HSE06 predicts that Sr vacancy in Sr2O(CN2) in R-3m has a transition level above valence band (-1/-2) of 0.96 eV and a transition level below conduction band (-1/-2) of 3.96 eV. r²SCAN with HSE06 band edges predicts that a Cd dopant on an Ag site (Cd_Ag) in AgSO3F in #4 (Wyckoff site 2a, x = 0.21, y = 0.53, z = 0.22) has a transition level above valence band (+1/-1) of 3.34 eV and a transition level below conduction band (+1/-1) of 1.05 eV. HSE06 predicts that Hf vacancy in MgHf2O5 in Cmcm has a transition level above valence band (-3/-4) of 3.49 eV and a transition level below conduction band (-3/-4) of 2.96 eV. HSE06 gives a La–Li defect pair (La_Hf–Li_i) in monoclinic HfO2 (remark: some electrons of La_Hf–Li_i(-1) may be the host's own) a transition level above valence band (0/-1) of 5.59 eV and a transition level below conduction band (0/-1) of 0.10 eV. HSE06 gives a Mg interstitial (Mg_i) in huntite (CaMg3(CO3)4) (remark: further charges may be stable) a transition level above valence band (+2/+1) of 4.56 eV, a transition level below conduction band (+2/+1) of 2.47 eV, a transition level above valence band (+1/0) of 4.80 eV and a transition level below conduction band (+1/0) of 2.23 eV. DD-RSH-CAM gives a Zr dopant on an Al site (Zr_Al) in Al7BN8 in #8 (Wyck. 4b, frac. coords. 0.34 0.24 0.17) (remark: further charges may be stable) a transition level above valence band (+1/0) of 4.27 eV, a transition level below conduction band (+1/0) of 1.70 eV, a transition level above valence band (0/-1) of 4.76 eV, a transition level below conduction band (0/-1) of 1.20 eV, a transition level above valence band (-1/-3) of 5.65 eV and a transition level below conduction band (-1/-3) of 0.32 eV. r²SCAN with HSE06 band edges gives an Al dopant on a Sn site (Al_Sn) in kesterite-type Cu2ZnSnSe4 a transition level above valence band (0/-1) of 0.03 eV and a transition level below conduction band (0/-1) of 0.75 eV. HSE06 predicts that a Cu vacancy (V_Cu) in CuPdSbS3 in #19 has a transition level above valence band (0/-1) of 0.03 eV and a transition level below conduction band (0/-1) of 1.32 eV.